Simulation summary

r2SCAN run on Sr3GaAl3 intermetallic [C2/m, #12] finished: resistivity times mean free path along worst axis = 97.6 ×10⁻¹⁶ Ω m²
r2SCAN run on ordered Mg0.2Zn0.8Au [P4/mmm, #123] finished: resistivity times mean free path along worst axis = 12.3 ×10⁻¹⁶ Ω m²
r2SCAN run on Y6BiP3S2 [C2/m] finished: resistivity times mean free path along worst axis = 26.9 ×10⁻¹⁶ Ω m²
r2SCAN run on BaMgAl3 [I-4m2] finished: resistivity times mean free path along worst axis = 34.4 ×10⁻¹⁶ Ω m²